First-principles data

reaction Hf(MeCp)2(NH2)* → Hf(MeCp)2(NH)* + H* on Hf/N-terminated HfN(100); rev-vdW-DF2; N-H separation at the saddle point for the dissociating bond 1.47 Å; imaginary frequency of the transition state (magnitude, rigid slab) 1148 cm-1; net charge on the adsorbate at the saddle point (Bader partitioning) -0.27 e; zero-point energy contribution to the forward activation barrier -0.17 eV